Calculated properties

Calculations on Mn2CrVSe6 (R3) with r2SCAN yield a rms displacement at 298 K (Mn, c) of 0.092 Å, a rms displacement at 298 K (Mn, perpendicular to c) of 0.092 Å, a rms displacement at 298 K (Cr, c) of 0.087 Å, a rms displacement at 298 K (Cr, perpendicular to c) of 0.083 Å, a rms displacement at 298 K (V, c) of 0.096 Å and a rms displacement at 298 K (V, perpendicular to c) of 0.087 Å.
Calculations on Rb3Cu2NiCl9 (P-3m1, no. 164) with HSE06 yield a sizes of the largest moments within atomic spheres (Ni) of 1.66 μB and a sizes of the largest moments within atomic spheres (Cu) of 0.67 μB.
With r2SCAN, we obtain for Sr3Ir7Zn2 (R-3m, no. 166) a universal anisotropy index of 0.41.
Calculations on Ge on B's site in β-B2O3 (Cmc21) (in the growth that favours it most) with r2SCAN with HSE06 band edges (remark: further charges may be stable) yield a formation energy with Fermi level at valence band top (charge +1) of -1.08 eV.
Calculations on CaIrIn5 (P4/mmm, no. 123) with r2SCAN yield a field gradient Vzz (Ir) of 2.24 ×10²¹ V/m², a field gradient's asymmetry (Ir) of 0.00, a quadrupole coupling size (Ir) of 44.3 MHz and a highest NQR line (Ir) of 22.1 MHz.
With r2SCAN, we obtain for MgAlF6 (Fm-3m) an absorption of a small sphere in water (400 to 700 nm) of 2.4 μm²/μm³ and an absorption of a small sphere in water (700 to 1350 nm) of 12 μm²/μm³.
Calculations on Sr2LaRh (P4/nmm, no. 129) with r2SCAN yield a states at Fermi level of 0.56 per eV per atom and an unenhanced Sommerfeld coefficient of 5.24 mJ/(mol K²).
With r2SCAN+rVV10, we obtain for TcSCl3 (P-1, no. 2) a calculated least direct gap of 0.79 eV.
With r2SCAN+rVV10, we obtain for the 197Au Mössbauer resonance in RbAuTe4 (C2/c, no. 15) a quadrupole splitting (Au) of 3.00 mm/s, a field gradient Vzz (Au) of 28.2 ×10²¹ V/m² and a field gradient's asymmetry (Au) of 0.18.
Calculations on NiRhPt2 (Cmmm, no. 65) with r2SCAN yield a field gradient's asymmetry (Rh) of 0.03.
Calculations on LaOs4B4 (P42/n) with r2SCAN yield a quadrupole coupling size (Os) of 338 MHz, a highest NQR line (Os) of 189 MHz and a field gradient's asymmetry (B) of 0.50.
With HSE06, we obtain for NaLi4Cu3F12 (Im-3) a calculated band gap of 0.52 eV.